First-principles data

According to MGGAC, a (110)-oriented ordered In$_{0.5}$Ga$_{0.5}$P surface (Pmc2$_{1}$, orthorhombic) (film thickness 10.3 Å) has a calculated electronic band gap of 2.07 eV. Experiment gives bulk In0.5Ga0.5P (alloy, F-43m) a band gap of 1.92 eV (298 K, totally disordered alloy, near 1:1 Ga:In).

At the r2SCAN meta-GGA level, a neutral Ga vacancy defect (site 2 of 2) in LiAgGa$_{2}$Se$_{4}$ (I-4, tetragonal) (supercell size: 32 atoms) shows a mean radial shift ⟨Δr⟩ of the defect's first neighbours (negative if inward) of -0.121 Å and a maximum displacement of a host atom from its unrelaxed position of 0.235 Å.

According to r2SCAN+D3(BJ)-ATM, PtV2Te6 (C2/m) has a net spin moment of 0.36 μ_B/atom.

According to DFT (PBEsol), the (010) surface of MnPt6Zn5 (Cmmm) (18.1 Å film) (remark: not the ground state) has an average distance from each atom to its closest neighbor of 2.632 Å, a vertical distance between the film's topmost and bottommost nuclei of 16.25 Å and a minimum atomic pair distance r$_{min}$ of 2.572 Å.

According to DFT (PBEsol), BaMg$_{2}$N$_{2}$O$_{8}$ (P-3, trigonal) has an average ε$_{∞}$ of 2.705, an orientationally averaged refractive index in the long-wavelength limit of 1.645 and a birefringence n$_{∥}$ − n$_{⊥}$ relative to the optic axis of -0.001.

At the HISS level, a (110)-oriented NbW$_{3}$Mo$_{2}$ surface (Imma, orthorhombic) (film thickness 8.1 Å) shows a calculated electronic band gap of 0.00 eV.

According to r2SCAN meta-GGA, a neutral Te vacancy defect (site 1 of 4) in In$_{4}$GaTe$_{4}$Se (Imm2, orthorhombic) (supercell size: 30 atoms, reference: pure elements) has a ΔE$_{f}$ of 1.46 eV.

At the DFT (PBEsol) level, an Al substitutional on Ga in LaRh$_{2}$GaGe (I4mm, tetragonal) (substituted fraction x = 1/5) shows a substitutional energy of -0.07 eV.

At the r2SCAN meta-GGA level, YScTa$_{2}$O$_{8}$ (P2, monoclinic) shows a formation energy from the elements of -3.54 eV/atom.

According to TASK, a neutral Cd vacancy defect in CdAl$_{2}$SnO$_{6}$ (R3, rhombohedral) (supercell size: 40 atoms) has a net spin magnetization integrated over the cell of 2 μB and a max. atomic spin moment m$_{s}$ of 0.336 μB.

According to DFT (PBEsol), a (100)-oriented YPd$_{2}$Ga surface (Pnma, orthorhombic) (film thickness 10.9 Å) has an E$_{vac}$ − E$_{F}$ of 4.43 eV.

At the vdW-DF-C09 level, NaAgZnCdIn$_{2}$S$_{6}$ (Pm, monoclinic) shows a hole effective mass (harmonic mean over directions) of 0.468 m0.